Calculated properties

Crystal, Space group, Case, Method, Remark, Result
Ti4PbSn, "Amm2, no. 38", -, r²SCAN-L, -, computed band gap 0.00 eV
(10-11)-oriented Cr2Pd2C surface, "R-3m, no. 166", 7.2 Å film, r²SCAN+rVV10, "doubtful: the run may have ended in a false, metastable or unconverged electronic or spin state", density of states within about 0.2 eV of the Fermi level 0.760 states/eV per atom; spin polarisation near the Fermi level 45.57 %; largest spin moment on one atom 2.609 μB
AlB2-type BaGa2, -, -, WC, -, density of states within about 0.4 eV of the Fermi level 0.626 states/eV per atom
In3Al5N6P2, "P3m1, no. 156", "substitutional Mg on the Al site (site 2 of 5), 1 in 15", HSE, -, density of states within about 0.4 eV of the Fermi level 0.058 states/eV per atom
Ti3GeO8, "P2, no. 3", "neutral O vacancy (site 2 of 4), 24-atom cell, from the pure elements", HSE, -, formation energy 5.07 eV
InN, F-43m, "Ni substituting for In, 12.5% Ni", r²SCAN+rVV10, -, net spin moment of the cell 3 μB; largest spin moment on one atom 1.779 μB
(100)-oriented Ti3Sn surface, "I4/mmm, no. 139", 6.0 Å film, GGA-PBEsol, -, surface energy 1.81 J/m²
SnSi4CGe4, "I-4m2, no. 119", "neutral Si vacancy (next to 4 Ge), 50-atom cell", HSE, -, density of states within about 0.4 eV of the Fermi level 0.095 states/eV per atom
Sr3NBi, Pm-3m, "P substituting for N, 1 in 7", r²SCAN, -, substitution energy -0.01 eV
Ti3Pd4Al, "Pmma, no. 51", "neutral antisite Ti on the Al sublattice, 32-atom cell, from the pure elements", r²SCAN, -, formation energy 0.49 eV
Sc4TiO4Se4, C2/m, "(100) surface, 6.6 Å film", HSE12s, doubtful: it includes the strain energy of another functional's geometry, surface energy 0.99 J/m²
(100)-oriented YIrZn surface, "Cmcm, no. 63", 4.1 Å film, r²SCAN, -, surface energy 1.44 J/m²
Ti2Mo2S5Te3, P3m1, "neutral Te vacancy (site 3 of 3), 36-atom cell", r²SCAN+SOC, -, density of states within about 0.4 eV of the Fermi level 0.517 states/eV per atom
CaLa2Te3, P-3m1, "(10-10) surface, 15.5 Å film", GGA-PBEsol, -, work function 3.30 eV
(11-20)-oriented YInSn surface, "P3m1, no. 156", 11.4 Å film, vdW-DF-cx, -, density of states within about 0.2 eV of the Fermi level 0.659 states/eV per atom
BaIn4Ge2, "P42/mnm, no. 136", "substitutional Sn on the Ge site, 1 in 8", PET-OMAD-S (machine-learned potential), -, substitution energy -0.14 eV
MnAl, "Pm-3m, no. 221", "substitutional Be on the Al site, 1 in 16", r²SCAN, -, density of states within about 0.4 eV of the Fermi level 0.509 states/eV per atom; spin polarisation near the Fermi level -36.61 %; net spin moment of the cell 52.32 μB; largest spin moment on one atom 3.404 μB
CaScHf2N4, Imma, "(110) surface, 6.9 Å film", r²SCAN+D3(BJ)-ATM, -, surface energy 1.57 J/m²
ZrSnS2Se2, "C2/m, no. 12", -, rVV10, -, volume 25.3 Å³ per atom
CaPtIn5, "P4/mmm, no. 123", "substitutional Cd on the In site (11-fold site), 1 in 20", r²SCAN, -, substitution energy 0.12 eV
Al5N4P, "I-4m2, no. 119", "neutral Al vacancy (site 3 of 3), 50-atom cell", r²SCAN, -, density of states within about 0.4 eV of the Fermi level 0.148 states/eV per atom
InCrS3, -, "Sb substituting for S (next to 1 Cr and 2 In) in a sheet, 1 in 12", HSEsol, doubtful, work function 5.93 eV
CdCN2, "R-3m, no. 166", "substitutional Ir on the Cd site, 1 in 8", PBEsol+U, doubtful, net spin moment of the cell 0.015 μB; largest spin moment on one atom 0.005 μB
Fe3Ni2Cu, "C2, no. 5", -, GGA-PBEsol, -, density 8.809 g/cm³; mean distance to the nearest neighbour 2.448 Å; lattice constant a 4.327 Å; lattice constant b 7.466 Å; lattice constant c 4.370 Å; β of the conventional cell 111.5 °
Hf2ZrTiTe8, C2/m, -, r²SCAN+D3(BJ), -, volume 29.9 Å³ per atom
Ga2AlTe4, "I-42m, no. 121", -, GGA-PBEsol, -, density of states within about 0.4 eV of the Fermi level 0.385 states/eV per atom; highest zone-centre vibration of the computed cell 304.3 cm⁻¹
NbRu5Si4, P4/mmm, "(101) surface, 8.6 Å film", r²SCAN+rVV10, doubtful, density of states within about 0.2 eV of the Fermi level 0.473 states/eV per atom
CaIrIn2, "Cmcm, no. 63", -, r²SCAN, -, density of states within about 0.2 eV of the Fermi level 0.451 states/eV per atom
TiTaO4, "P21/c, no. 14", -, r²SCAN, -, lattice constant a 5.606 Å; lattice constant b 4.715 Å; lattice constant c 5.637 Å
CuAl2Se3I, Cm, "(010) surface, 9.7 Å film", r²SCAN+D3(BJ)-ATM, -, ionization energy 5.17 eV
WPd12In3, "P4/mmm, no. 123", "neutral Pd vacancy (site 4 of 5), 32-atom cell, from the pure elements", r²SCAN, -, formation energy 1.82 eV
ZrNiCuAl, "P-6m2, no. 187", "substitutional Na on the Zr site (8-fold site), 1 in 8", r²SCAN, -, substitution energy 2.52 eV